Formula & System & Functional & Hirshfeld charge of the magnesium atom [e] & Hirshfeld charge q of the H atom bonded only to the central Mg [e] & net Hirshfeld charge on the diisopropylamido (NiPr₂) ligand [e] & Hirshfeld spin population ρ_spin(Mg) & Integrated spin density on the monoatomic H ligand of the central Mg (Hirshfeld partitioning) & Spin population on the N(iPr)2 ligand (Hirshfeld) \\
\hline
gaseous MgH(NiPr2)⁺ & doublet, cation of: (diisopropylamido)hydridomagnesium & ωB97X-D3(BJ) & 0.66 & -0.20 & 0.54 & 0.03 & 0.00 & 0.96 \\